MACE-MPA-0 (machine-learned potential) predicts that PdPt2Si4 (space group No. 166) (remark: without LO-TO splitting) has a highest optical phonon frequency at Γ of 343 1/cm.